Computed values

| Compound | Space group | Case | Theory | Remark | Surface energy [J/m2] |
|---|---|---|---|---|---|
| Cd2ZnTe3 | C2 | (100) surface, 13.5 Å film | PBEsol | - | 0.29 |
| orthorhombic Ti-Pt compound Ti₂Pt₃(001) | Cmcm | thickness t = 9.2 Å | HSE06 | doubtful: it includes the strain energy of another functional's geometry | 1.71 |
| orthorhombic BaGa₂Si₂ (barium gallium silicide) | Cmcm | (110) face, thickness t = 11.9 Å | rev-vdW-DF2 | doubtful: it includes the strain energy of another functional's geometry | 0.92 |
| cubic Sr-Mg-La-In compound SrMgLaIn(110) | F4̄3m | thickness t = 11.2 Å | r2SCAN+rVV10 | - | 0.80 |